First-principles data

With r2SCAN+rVV10 shifted to the HSE06 gap, we obtain for hexagonal Sr3Ba3As2P4 [P-62m, hexagonal] a refractive index at long wavelengths of 2.66, an electronic permittivity of 7.09, a refractive index at 589 nm of 3.32, a birefringence at long wavelengths of 0.472, a birefringence at 589 nm of 1.184 and an onset of direct absorption at 1 per μm of 1.80 eV.
With r2SCAN, we obtain for orthorhombic PdZr2N [Cmcm, orthorhombic] a resistivity times mean free path along worst axis of 12.9 ×10⁻¹⁶ Ω m².
With HSE06, we obtain for Ca2FeRhO6 [P21/c] a calculated band gap of 1.15 eV.
Calculations on tetragonal CoZr4Ge [P4/mcc, tetragonal] with r2SCAN yield a nearest neighbours (Zr–Co) of 2.72 Å and a nearest neighbours (Ge–Ge) of 2.73 Å.
Calculations on trigonal MoAgKCl6 [P-31c, trigonal] with r2SCAN+U+rVV10 yield a calculated least direct gap of 0.29 eV.
With GW (G0W0@HSE06), we obtain for rhombohedral B6C [R-3m, rhombohedral] a calculated band gap of 0.36 eV.
With HSE06, we obtain for rhombohedral La2NaSbO6 [R-3, rhombohedral] a calculated least direct gap of 6.18 eV, a calculated band gap with spin-orbit coupling of 5.78 eV and a calculated least direct gap with spin-orbit coupling of 6.17 eV.
With r2SCAN+rVV10 shifted to the HSE06 gap, we obtain for orthorhombic C12H8Br2FeN4 [Pnnm, orthorhombic] a calculated onset above band gap of 0.07 eV, an onset of direct absorption at 10 per μm of 2.70 eV, a direct absorption at 589 nm of 0.00 per μm and an efficiency of an ideal solar cell 0.5 μm thick by direct absorption of 9.7 %.
Calculations on Zr6PtSi2 [P-62m] with r2SCAN yield a permittivity at 633 nm (ε1) of -2.6 and a permittivity at 633 nm (ε2) of 24.
Calculations on orthorhombic NbTaSe3 [Ama2, orthorhombic] with r2SCAN+rVV10 yield a nearest neighbours (Ta–Se) of 2.54 Å and a nearest neighbours (Nb–Se) of 2.56 Å.
Calculations on monoclinic PaEuSr2O6 [C2/m, monoclinic] with r2SCAN yield a site moments (Eu) of 5.94 μB.
With r2SCAN, we obtain for tetragonal ZnMgCa [P4/nmm, tetragonal] a unscreened plasma energy of free electrons of 5.58 eV, a least unscreened plasma energy over polarisations of 3.60 eV, a lowest plasmon of 10.67 eV, a plasmonic quality −ε1/ε2 at 633 nm of 1.5, a sunlight absorbed by an opaque piece of 24 % and a daylight through a 10 nm film of 40 %.
Calculations on Y4RhIr [C2/c] with r2SCAN yield a site moments (Rh) of -0.04 μB.
With r2SCAN, we obtain for CrCo2Ge Heusler alloy an electrons per atom (filled shells, Co 3d) of 7.9, a band centre from the Fermi level (filled shells, Co 3d) of -2.08 eV, an electrons per atom (filled shells, Cr 3d) of 5.2, a band centre from the Fermi level (filled shells, Cr 3d) of -1.94 eV, an electrons per atom (filled shells, Ge 4s) of 1.4 and a band centre from the Fermi level (filled shells, Ge 4s) of -10.05 eV.
Calculations on rhombohedral SrSiF [R-3m, rhombohedral] with r2SCAN yield an electron density of states mass of 1.3 m_e, an effective density of conduction states at 300 K of 3.8e+19 per cm³, a distance to the next conduction band of 1.56 eV, a hole mass of 1.3 m_e, a hole density of states mass of 3.5 m_e and an effective density of valence states at 300 K of 1.6e+20 per cm³.
With r2SCAN+rVV10, we obtain for C11H9Cl2NO5 [P-1] a calculated least direct gap of 1.60 eV.